With PBEsol+DMFT, we obtain for Sc₂Ni₂Si in Immm, #71 a largest paramagnetic-state d-shell local moment at long times of 0.049 μB, a largest instantaneous d-shell magnetic moment of 0.990 μB and a quasiparticle mass renormalization of 1.065.